Calculated properties

When Cl substituting for Si at the coincidence interface of C54 TiSi2(001) with Ti-terminated TiN(111) (one solute atom per 1.38 nm², matched at 7:19 surface cells, rotated by 4.2°, TiN strained by -3.1% and -3.6%, with a the shortest axis and c the longest) is calculated with RPBE (remark: the same calculation in r2SCAN missed its lab check; an idealized interface, with no sites tried inside the TiN; the host has moments that may be an artifact; the interface was relaxed in a higher electronic state; the fracture surfaces are metastable; the conductor would break within itself first), the Rice-Wang change in work of separation per solute atom, solute on the TiSi2 fracture surface (negative if embrittling) is -1.66 eV.
When Cl at the coincidence interface of Mo(110) with O-terminated α-quartz SiO2(0001) (one solute atom per 1.19 nm², matched at 17:6 surface cells, rotated by 4.7°, SiO2 strained by -0.9% and -4.3%) is calculated with DFT-r2SCAN (remark: this method missed its lab check; an idealized interface, with no sites tried inside the SiO2; the partner has distorted; the conductor would break within itself first; the fracture surfaces are metastable; the bare oxygen-rich face may have a lower form), the change in ideal work of separation per segregant atom, Rice-Wang thermodynamic model, segregant on the Mo fracture surface (negative if embrittling) is -2.16 eV and the areal change in interface separation energy caused by the solute, solute left on the Mo surface is -0.29 J/m².
We ran DFT-PBEsol on Si at the coincidence interface of Ir(111) with N-terminated TiN(111) (one solute atom per 1.02 nm², matched at 16:13 surface cells, rotated by 13.9°, TiN strained by 0.8% and 0.8%) (remark: the same calculation in r2SCAN missed its lab check; an idealized interface, with no sites tried inside the TiN) and found that its change in ideal work of separation per segregant atom, Rice-Wang thermodynamic model, segregant on the Ir fracture surface (negative if embrittling) is -0.08 eV.
We ran DFT-r2SCAN on interfacial Co in the Cu(111)/Ti-TiN(111) coincidence interface (Ti-terminated TiN) (A = 0.66 nm² per solute, coincidence lattice of 4:3 surface meshes, azimuthal rotation 30°, TiN strained by -2.4% and -2.4%) (remark: this method missed its lab check; an idealized interface, with no sites tried inside the TiN; the conductor would break within itself first) and found that its change in ideal work of separation per segregant atom, Rice-Wang thermodynamic model, segregant on the Cu fracture surface (negative if embrittling) is 0.22 eV and its areal change in interface separation energy caused by the solute, solute left on the Cu surface is 0.05 J/m².
When Cl at the Cu(111)/Ta-terminated rock-salt TaN(111) coincidence interface (A = 0.72 nm² per solute, coincidence lattice of 13:9 surface meshes, azimuthal rotation 13.9°, TaN strained by -2.3% and -2.3%) is calculated with DFT-r2SCAN (remark: this method missed its lab check; an idealized interface, with no sites tried inside the TaN; the partner has distorted; the conductor would break within itself first), the Rice-Wang change in work of separation per solute atom, solute on the TaN fracture surface (negative if embrittling) is -5.04 eV and the W_sep(segregated) − W_sep(clean) per unit area, solute on the TaN fracture surface is -1.12 J/m².
When Ta at the coincidence interface of Mo(110) with N-terminated wurtzite AlN(000-1) (one solute atom per 0.84 nm², matched at 6:5 surface cells, rotated by 19.5°, AlN strained by 1.4% and -0.6%) is calculated with DFT-r2SCAN (remark: this method missed its lab check; an idealized interface, with no sites tried inside the AlN; includes a transfer of charge that parted faces wouldn't have), the Rice-Wang change in work of separation per solute atom, solute on the AlN fracture surface (negative if embrittling) is -3.18 eV and the W_sep(segregated) − W_sep(clean) per unit area, solute on the AlN fracture surface is -0.60 J/m².
When Mo substituting for Al at the Σ3 (112)[1-10] symmetric tilt grain boundary in NiAl with the CsCl structure (solute coverage of one atom per 0.80 nm²) is calculated with DFT-r2SCAN (remark: not checked against measurements), the ΔW_sep per solute atom (Rice-Wang), solute at the most stable site of either fracture surface, negative for embrittlement is -0.28 eV, the ΔW_sep per unit area with the solute on its preferred fracture surface, at the most stable site is -0.06 J/m² and the surface binding energy of the solute with respect to a substitutional site in bulk NiAl, most stable site on either fracture surface, negative for binding is -0.55 eV.
We ran DFT-r2SCAN on Co at the Rh/β-Si3N4 coincidence phase boundary, (111) plane of Rh against (0001) plane of β-Si3N4 (A = 1.56 nm² per solute, coincidence lattice of 25:3 surface meshes, azimuthal rotation 30°, Si3N4 strained by 2% and 2%) (remark: this method missed its lab check; an idealized interface, with no sites tried inside the Si3N4; the host has moments that may be an artifact; includes a transfer of charge that parted faces wouldn't have) and found that its Rice-Wang change in work of separation per solute atom, solute on the Si3N4 fracture surface (negative if embrittling) is 0.54 eV and its W_sep(segregated) − W_sep(clean) per unit area, solute on the Si3N4 fracture surface is 0.06 J/m².
When θ-CuAl2 with Ti substituted on Al sites at the (112)[1-10] symmetric tilt grain boundary (solute coverage of one atom per 0.83 nm²) is calculated with DFT-r2SCAN (remark: not checked against measurements; the fracture surfaces are metastable), the ΔW_sep per solute atom (Rice-Wang), solute at the most stable site of either fracture surface, negative for embrittlement is 0.30 eV, the ΔW_sep per unit area with the solute on its preferred fracture surface, at the most stable site is 0.06 J/m² and the surface binding energy of the solute with respect to a substitutional site in bulk CuAl2, most stable site on either fracture surface, negative for binding is -0.14 eV.
When Pd at the Σ5 (210)[001] symmetric tilt grain boundary in fcc Cu (one solute atom per 0.86 nm²) is calculated with DFT-PBEsol (remark: only its sign in r2SCAN was checked against measurements), the ΔW_sep per solute atom (Rice-Wang), solute at the most stable site of either fracture surface, negative for embrittlement is 0.26 eV.
We ran RPBE on Sn substituting for Ni at the (110) twin boundary in MnP-type NiSi (one solute atom per 0.68 nm²) (remark: not checked against measurements; the fracture surfaces are metastable) and found that its free-surface minus interface segregation energy per solute atom (Rice-Wang, negative = embrittling), with the solute at its as-cleaved surface site is -3.37 eV.
When C interstitial at the coincidence-site-lattice interface between Al3Sc(111) and N-terminated TaN(0001) with the WC structure (A = 0.87 nm² per solute, coincidence lattice of 1:4 surface meshes, azimuthal rotation 0°, TaN strained by -1.6% and -1.6%) is calculated with DFT-r2SCAN (remark: this method missed its lab check; an idealized interface, with no sites tried inside the TaN; the conductor would break within itself first; the fracture surfaces are metastable), the Rice-Wang change in work of separation per solute atom, solute on the TaN fracture surface (negative if embrittling) is -0.29 eV and the W_sep(segregated) − W_sep(clean) per unit area, solute on the TaN fracture surface is -0.05 J/m².
When C-doped Σ3 (112)[1-10] symmetric tilt grain boundary of fcc Rh (solute coverage of one atom per 0.71 nm²) is calculated with DFT-PBEsol (remark: only its sign in r2SCAN was checked against measurements), the ΔW_sep per solute atom (Rice-Wang), solute at the most stable site of either fracture surface, negative for embrittlement is -0.62 eV.
When chlorine segregated at the Mo(110)∥Ti(0001) coincidence interface (solute coverage 1 atom per 1.05 nm², 15:14 coincidence cell, 0.4° rotation, Ti strained 1.4% and -0.6%) is calculated with DFT-r2SCAN (remark: this method missed its lab check; an idealized interface, with no sites tried inside the Ti; the partner has distorted; a lower, rearranged form isn't counted; the host has moments that may be an artifact), the change in ideal work of separation per segregant atom, Rice-Wang thermodynamic model, segregant on the Ti fracture surface (negative if embrittling) is -5.09 eV and the areal change in interface separation energy caused by the solute, solute left on the Ti surface is -0.77 J/m².
When fcc Ir Σ9 (114)[1-10] symmetrical tilt grain boundary with F impurity (solute coverage of one atom per 1.25 nm²) is calculated with RPBE (remark: only its sign in r2SCAN was checked against measurements; the parted cell's thin grains changed as it relaxed), the ΔW_sep per solute atom (Rice-Wang), solute at the most stable site of either fracture surface, negative for embrittlement is -3.15 eV.
We ran DFT-r2SCAN on Ti-doped Σ13 (510)[001] symmetric tilt grain boundary in bcc Mo (solute coverage of one atom per 0.76 nm²) (remark: only its sign was checked against measurements) and found that its ΔW_sep per solute atom (Rice-Wang), solute at the most stable site of either fracture surface, negative for embrittlement is -0.11 eV and its ΔW_sep per unit area with the solute on its preferred fracture surface, at the most stable site is -0.02 J/m².
When an interstitial C solute at the [001] Σ5 (210) symmetric tilt grain boundary in C1 NiSi2 (solute coverage of one atom per 1.30 nm²) is calculated with DFT-PBEsol (remark: not checked against measurements; the cut leaves faces that lie above the crystal's plain ones), the free-surface minus interface segregation energy per solute atom (Rice-Wang, negative = embrittling), with the solute at its as-cleaved surface site is 0.54 eV.
We ran RPBE on Au at the Cu(111)/bcc Ta(110) coincidence interface (solute coverage 1 atom per 0.78 nm², 14:10 coincidence cell, 10.2° rotation, Ta strained 3.1% and -2.7%) (remark: the same calculation in r2SCAN missed its lab check; an idealized interface, with no sites tried inside the Ta; the conductor would break within itself first) and found that its change in ideal work of separation per segregant atom, Rice-Wang thermodynamic model, segregant on the Ta fracture surface (negative if embrittling) is -0.83 eV.
We ran DFT-PBEsol on Cl substituting for Al at the coincidence interface of RuAl(110) with Ta-terminated WC-type TaN(0001) (one solute atom per 1.51 nm², matched at 6:10 surface cells, rotated by 24.7°, TaN strained by 1.6% and -0.5%) (remark: the same calculation in r2SCAN missed its lab check; an idealized interface, with no sites tried inside the TaN; the conductor would break within itself first) and found that its Rice-Wang change in work of separation per solute atom, solute on the RuAl fracture surface (negative if embrittling) is -1.64 eV.
We ran DFT-PBEsol on B substituting for Si at the coincidence interface of Si-terminated NiSi2(111) with Ti-terminated TiN(111) (A = 0.88 nm² per solute, coincidence lattice of 7:12 surface meshes, azimuthal rotation 10.9°, TiN strained by -2.8% and -2.8%) (remark: the same calculation in r2SCAN missed its lab check; an idealized interface, with no sites tried inside the TiN; the conductor would break within itself first) and found that its Rice-Wang change in work of separation per solute atom, solute on the NiSi2 fracture surface (negative if embrittling) is 0.54 eV.
When Cl substituting for Si at the coincidence interface of tetragonal MoSi2(110) with Si-terminated 3C-SiC(111) (one solute atom per 0.71 nm², matched at 4:9 surface cells, rotated by 0.1°, SiC strained by -2% and -2.3%) is calculated with DFT-r2SCAN (remark: this method missed its lab check; an idealized interface, with no sites tried inside the SiC), the Rice-Wang change in work of separation per solute atom, solute on the MoSi2 fracture surface (negative if embrittling) is -1.71 eV and the W_sep(segregated) − W_sep(clean) per unit area, solute on the MoSi2 fracture surface is -0.39 J/m².
We ran RPBE on N at the coincidence interface of Ru(0001) with N-terminated TiN(111) (one solute atom per 1.01 nm², matched at 16:13 surface cells, rotated by 13.9°, TiN strained by 0.3% and 0.3%) (remark: the same calculation in r2SCAN missed its lab check; an idealized interface, with no sites tried inside the TiN) and found that its change in ideal work of separation per segregant atom, Rice-Wang thermodynamic model, segregant on the Ru fracture surface (negative if embrittling) is -2.29 eV.
We ran DFT-PBEsol on Zn substitution for Si at the (011) TB of C54 TiSi2 (areal solute density 1/1.13 nm⁻², indices referred to a cell with a < b < c) (remark: not checked against measurements; the fracture surfaces are metastable) and found that its ΔW_sep per solute atom (Rice-Wang), solute at the most stable site of either fracture surface, negative for embrittlement is -0.73 eV.
When Si at the coincidence boundary between Mo (001) and TiN (001) (A = 0.79 nm² per solute, coincidence lattice of 8:9 surface meshes, azimuthal rotation 45°, TiN strained by -0.7% and -0.7%) is calculated with DFT-PBEsol (remark: the same calculation in r2SCAN missed its lab check; an idealized interface, with no sites tried inside the TiN), the change in ideal work of separation per segregant atom, Rice-Wang thermodynamic model, segregant on the Mo fracture surface (negative if embrittling) is -0.04 eV.
We ran DFT-r2SCAN on Cu at the Σ7 (321)[-111] symmetric tilt grain boundary in fcc Al (one solute atom per 1.19 nm²) (remark: only its sign was checked against measurements) and found that its ΔW_sep per solute atom (Rice-Wang), solute at the most stable site of either fracture surface, negative for embrittlement is 0.30 eV and its ΔW_sep per unit area with the solute on its preferred fracture surface, at the most stable site is 0.04 J/m².
We ran RPBE on Ag at the coincidence-site interface formed by Cu(111) and wurtzite-type AlN(0001) with Al termination (A = 0.72 nm² per solute, coincidence lattice of 13:9 surface meshes, azimuthal rotation 13.9°, AlN strained by -2.2% and -2.2%) (remark: the same calculation in r2SCAN missed its lab check; an idealized interface, with no sites tried inside the AlN; the conductor would break within itself first; includes a transfer of charge that parted faces wouldn't have) and found that its Rice-Wang change in work of separation per solute atom, solute on the AlN fracture surface (negative if embrittling) is -0.69 eV.
When S on an Al site at the Σ9 (221)[1-10] symmetric tilt grain boundary of CsCl-structured RuAl (solute coverage of one atom per 0.80 nm²) is calculated with RPBE (remark: not checked against measurements), the ΔW_sep per solute atom (Rice-Wang), solute at the most stable site of either fracture surface, negative for embrittlement is -1.53 eV.
When K segregated at the Σ7 (321)[-111] symmetric tilt grain boundary in fcc Au (solute coverage of one atom per 0.95 nm²) is calculated with DFT-r2SCAN (remark: only its sign was checked against measurements), the free-surface minus interface segregation energy per solute atom (Rice-Wang, negative = embrittling), with the solute at its as-cleaved surface site is -1.50 eV and the solute-induced change in work of separation, without solute migration to a more stable surface site is -0.25 J/m².
We ran RPBE on Cu substituting for W at the (112)[1-10] symmetric tilt grain boundary in C11b WSi2 (one solute atom per 0.82 nm²) (remark: not checked against measurements) and found that its free-surface minus interface segregation energy per solute atom (Rice-Wang, negative = embrittling), with the solute at its as-cleaved surface site is -1.92 eV.
When Sb on the Si sublattice at the Σ5 (310)[001] symmetric tilt GB of CoSi2 with the fluorite structure (solute coverage of one atom per 0.89 nm²) is calculated with DFT-r2SCAN (remark: not checked against measurements; the host has moments that may be an artifact; the fracture surfaces are metastable), the ΔW_sep per solute atom (Rice-Wang), solute at the most stable site of either fracture surface, negative for embrittlement is -2.03 eV, the ΔW_sep per unit area with the solute on its preferred fracture surface, at the most stable site is -0.36 J/m² and the surface binding energy of the solute with respect to a substitutional site in bulk CoSi2, most stable site on either fracture surface, negative for binding is -2.78 eV.
When Sn at the coherently matched interface of an h-BN bilayer with Cu(111) (A = 0.66 nm² per solute, coincidence lattice of 1:1 surface meshes, azimuthal rotation 0°, BN strained by 0.7% and 0.7%) is calculated with RPBE+D4 (remark: the same calculation in r2SCAN missed its lab check; an idealized interface, with no sites tried inside the BN), the change in ideal work of separation per segregant atom, Rice-Wang thermodynamic model, segregant on the Cu fracture surface (negative if embrittling) is -0.44 eV.
When bismuth at the coincidence-lattice interface of copper (111) with the oxygen-terminated (0001) face of α-phase Al2O3 (A = 0.72 nm² per solute, coincidence lattice of 13:4 surface meshes, azimuthal rotation 13.9°, Al2O3 strained by -4.2% and -4.2%) is calculated with DFT-PBEsol (remark: the same calculation in r2SCAN missed its lab check; an idealized interface, with no sites tried inside the Al2O3; the fracture surfaces are metastable; the conductor would break within itself first; the bare oxygen-rich face may have a lower form), the change in ideal work of separation per segregant atom, Rice-Wang thermodynamic model, segregant on the Cu fracture surface (negative if embrittling) is -1.95 eV.